Crystal; System; Method; Remark; Result
Ga2O3 in non-crystalline form; reaction Ga-O + HF → Ga-F + H-O of one molecule with one Ga-O bond, at one 1.84 Å bond picked for a low transition state, with the attacked Ga bonded to 4 O, and the leaving O to 3 Ga at angles of 94° and 118° to the bond; transition-state theory on r2SCAN+rVV10; "not checked against measurements; a learned potential made the glass; may be several orders of magnitude too high; the search is unsure in glasses with a metal; the attacked bond doesn't fully break; no tunnelling or back reaction"; "log10 rate coefficient (s⁻¹, molecule already at the bond, 25 °C) 11.2; log10 of the rate in s⁻¹, normalized per bond, at the equilibrium gas loading for 1 bar and 25 °C 11.2"
Al3O3N in non-crystalline form; reaction Al-O + HCl → Al-Cl + H-O of one molecule with one Al-O bond, at one 1.76 Å bond picked as typical, with the attacked Al bonded to 2 O and 2 N, and the leaving O to 3 Al at angles of 93° and 137° to the bond; transition-state theory on r2SCAN+rVV10; "not checked against measurements; a learned potential made the glass; other bonds change too; the search is unsure in glasses with a metal; the attacked bond doesn't fully break; no tunnelling or back reaction"; "log10 rate coefficient (s⁻¹, molecule already at the bond, 400 °C) 12.6; log10 of the rate in s⁻¹, normalized per bond, at the equilibrium gas loading for 1 bar and 400 °C -22.8; log10 rate coefficient (s⁻¹, molecule already at the bond, 900 °C) 12.8; log10 of the rate in s⁻¹, normalized per bond, at the equilibrium gas loading for 1 bar and 900 °C -10.9"
amorphous Zn2SiO4; reaction Si-O + NH3 → Si-NH2 + H-O of one molecule with one Si-O bond, at one 1.65 Å bond picked for a low product, with the attacked Si bonded to 4 O, and the leaving O to 1 Si and 2 Zn at angles of 119° and 123° to the bond; transition-state theory on r2SCAN+rVV10; "not checked against measurements; a learned potential made the glass; other bonds change too; may be several orders of magnitude too high; the search is unsure in glasses with a metal; includes the molecule's move from another atom, where it may react more easily; rough, as the saddle's unstable mode wasn't resolved; no tunnelling or back reaction"; log10 rate coefficient (s⁻¹, molecule already at the bond, 25 °C) 8.2
out-diffusion of fluorine at the Al-terminated (001) surface of θ-CuAl2; the most weakly bound atom of an adsorbed layer of 9.6 F atoms/nm² (7 per cell), with the others left on the surface, from its most stable site up to 2.15 Å deep to that on the surface; RPBE + harmonic transition-state theory on rescaled rev-vdW-DF2 geometries and vibrations; "not checked against measurements; the layer reconstructs the surface, and other reconstructions may be lower; a whole plane shifted sideways, so it may depend on the slab's size; metastable, as a structure with a displaced host atom lies lower; the saddle leads to a state with a displaced host atom"; "lg(k/s⁻¹) at 200 °C 8.9; lg(k/s⁻¹) at 300 °C 9.6; lg(k/s⁻¹) at 400 °C 10.0"
near-surface F out-diffusion in Nb(110); 1.6 F atoms/nm², from its most stable site up to 2.15 Å deep to that on the surface; rev-vdW-DF2 + harmonic transition-state theory; not checked against measurements; "lg(k/s⁻¹) at 200 °C 10.2; lg(k/s⁻¹) at 300 °C 10.6; lg(k/s⁻¹) at 400 °C 10.9"
outward transport of nitrogen atoms at the ZrSi2 (021) facet terminated by silicon; axes c < a < b, the most weakly bound atom of an adsorbed layer of 9.8 N atoms/nm² (6 per cell), with the others left on the surface, from its most stable site 2.58 to 5.16 Å deep to that up to 2.58 Å deep; rev-vdW-DF2 + harmonic transition-state theory; "not checked against measurements; the layer reconstructs the surface, and other reconstructions may be lower"; "lg(k/s⁻¹) at 200 °C 7.6; lg(k/s⁻¹) at 300 °C 8.5; lg(k/s⁻¹) at 400 °C 9.2"
inward transport of boron atoms at the (100)-oriented molybdenum surface; 1.3 B atoms/nm², from its most stable site on the surface to that up to 2.15 Å deep; rev-vdW-DF2 + harmonic transition-state theory; "not checked against measurements; the saddle leads to a state with a displaced host atom"; "lg(k/s⁻¹) at 200 °C -9.4; lg(k/s⁻¹) at 300 °C -5.4; lg(k/s⁻¹) at 400 °C -2.6"
near-surface H out-diffusion in Ru(10-10); the most weakly bound atom of an adsorbed layer of 14.4 H atoms/nm² (10 per cell), with the others left on the surface, from its most stable site up to 2.15 Å deep to that on the surface, no tunneling; rev-vdW-DF2 + harmonic transition-state theory; "not checked against measurements; the saddle leads to a state with another adatom moved"; "lg(k/s⁻¹) at 200 °C 8.4; lg(k/s⁻¹) at 300 °C 9.3; lg(k/s⁻¹) at 400 °C 9.8"
inward diffusion of H at the Si-terminated MnP-type RhSi(011) surface; axes b < a < c, the most weakly bound atom of an adsorbed layer of 10.1 H atoms/nm² (8 per cell), with the others left on the surface, from its most stable site up to 2.15 Å deep to that 2.15 to 4.3 Å deep, no tunneling; r2SCAN+rVV10 + harmonic transition-state theory on rescaled rev-vdW-DF2 geometries and vibrations; not checked against measurements; "lg(k/s⁻¹) at 200 °C 6.9; lg(k/s⁻¹) at 300 °C 8.0; lg(k/s⁻¹) at 400 °C 8.8"
H diffusion into the Al-terminated γ-TiAl(110) surface; indices of the four-atom cell, 1.5 H atoms/nm², from its most stable site up to 2.15 Å deep to that 2.15 to 5 Å deep, no tunneling; BEEF-vdW + harmonic transition-state theory on rescaled rev-vdW-DF2 geometries and vibrations; not checked against measurements; "lg(k/s⁻¹) at 200 °C 7.2; lg(k/s⁻¹) at 300 °C 8.2; lg(k/s⁻¹) at 400 °C 8.9"
La2Si2O7 in non-crystalline form; reaction La-O + H2S → La-SH + H-O of one molecule with one La-O bond, at one 2.43 Å bond picked as typical, with the attacked La bonded to 6 O, and the leaving O to 1 Si and 2 La at angles of 116° and 136° to the bond; transition-state theory on r2SCAN+rVV10; "not checked against measurements; a learned potential made the glass; other bonds change too; may be several orders of magnitude too high; the search is unsure in glasses with a metal; rough, as the saddle's unstable mode wasn't resolved; the attacked bond doesn't fully break; a higher saddle may lie on the way; no tunnelling or back reaction"; "log10 rate coefficient (s⁻¹, molecule already at the bond, 25 °C) 2.2; log10 of the rate in s⁻¹, normalized per bond, at the equilibrium gas loading for 1 bar and 25 °C -20.3"
outward diffusion of O at the Si-terminated PtSi(011) surface; axes b < a < c, 1.3 O atoms/nm², from its most stable site up to 2.37 Å deep to that on the surface; r2SCAN+rVV10 + harmonic transition-state theory on rescaled rev-vdW-DF2 geometries and vibrations; "not checked against measurements; metastable, as a structure with a displaced host atom lies lower; the saddle leads to a state with a displaced host atom"; "lg(k/s⁻¹) at 200 °C 0.2; lg(k/s⁻¹) at 300 °C 2.4; lg(k/s⁻¹) at 400 °C 4.0"
outward diffusion of H at the stepped Rh(211) surface; the most weakly bound atom of an adsorbed layer of 15.5 H atoms/nm² (11 per cell), with the others left on the surface, from its most stable site up to 2.15 Å deep to that on the surface, no tunneling; rev-vdW-DF2 + harmonic transition-state theory; not checked against measurements; "lg(k/s⁻¹) at 200 °C 10.5; lg(k/s⁻¹) at 300 °C 10.9; lg(k/s⁻¹) at 400 °C 11.2"
inward diffusion of P at the Pd(111) surface; 1.7 P atoms/nm², from its most stable site up to 2.15 Å deep to that 2.15 to 4.3 Å deep; RPBE + harmonic transition-state theory on rescaled rev-vdW-DF2 geometries and vibrations; not checked against measurements; "lg(k/s⁻¹) at 200 °C -17.9; lg(k/s⁻¹) at 300 °C -12.5; lg(k/s⁻¹) at 400 °C -8.8"
a-SiBCN (8 at.% H, Si28B24N54C8H10 supercell); reaction B-C + CH3OH → B-OCH3 + H-C of one molecule with one B-C bond, at one 1.6 Å bond picked as typical, with the attacked B bonded to 2 N and 1 C, and the leaving C to 2 B and 2 Si at angles of 92°, 118° and 121° to the bond; transition-state theory on r2SCAN+rVV10; "not checked against measurements; the glass is a bond-switching model; other bonds change too; this glass's gap and easiest reactions may be those of defects; includes the molecule's move from another atom, where it may react more easily; no tunnelling or back reaction"; "log10 rate coefficient (s⁻¹, molecule already at the bond, 400 °C) -13.3; log10 rate coefficient (s⁻¹, molecule already at the bond, 900 °C) -2.8"
inward diffusion of N at the Si/Ti-terminated C54-TiSi2(131) surface; axes a < b < c, the most weakly bound atom of an adsorbed layer of 9.5 N atoms/nm² (7 per cell), with the others left on the surface, from its most stable site on the surface to that up to 2.15 Å deep; rev-vdW-DF2 + harmonic transition-state theory; "not checked against measurements; the layer reconstructs the surface, and other reconstructions may be lower; a lower route may have been missed"; "lg(k/s⁻¹) at 200 °C -4.5; lg(k/s⁻¹) at 300 °C -1.5; lg(k/s⁻¹) at 400 °C 0.7"